DFT results

| formula | symmetry | system | theory | density of states within about 0.2 eV of the Fermi level [states/eV per atom] |
|---|---|---|---|---|
| NbP4Ta3 | Imm2, orthorhombic | (100) facet, thickness t = 4.9 Å | DFT (PBEsol) | 0.870 |
| BaInSr | - | (110) thin film, around 14 angstroms thick, outermost barium swapped out for sodium | WC | 1.185 |
| NbW | Cmmm, orthorhombic | (010) facet, thickness t = 6.8 Å | DFT (PBEsol) | 0.999 |
| NiRu4Y5 | P4/mmm, tetragonal | (101) facet, thickness t = 9.9 Å | MVS | 0.769 |
| Mo4TaTi2W2 | C2/m, monoclinic | - | DFT (PBEsol) | 0.721 |
| HfPd2Sr | P4/mmm, tetragonal | (110) facet, thickness t = 4.8 Å | DFT (PBEsol) | 0.691 |
| IrScYZn | - | (110) thin film, around 10 angstroms thick, outermost scandium swapped out for zirconium | hybrid DFT (HSE06) | 0.582 |
| Pt2In3 | - | (0001) film, about 11 Å thick, with Zn for the outermost In | DFT (r2SCAN) | 0.390 |